Compound & Space group & Theory & Result \\
\hline
Y2RuRhAl & Imm2 & r2SCAN & absorption of a small sphere in water (400 to 700 nm) 14 μm²/μm³; absorption of a small sphere in water (700 to 1350 nm) 5.6 μm²/μm³ \\
hexagonal MgMn2C & P63/mmc, #194 & r2SCAN & states at the Fermi level 0.42 per eV per atom \\
trigonal Cs3KAu6S5 & P31m, #157 & r²SCAN+rVV10 & mean Bader charge (Cs) 0.81 e; mean Bader charge (K) 0.85 e; mean Bader charge (Au) -0.03 e; mean Bader charge (S) -0.62 e \\
tetragonal La2Rh3PdAs4 & P-4m2, #115 & r2SCAN & states at the Fermi level 0.55 per eV per atom \\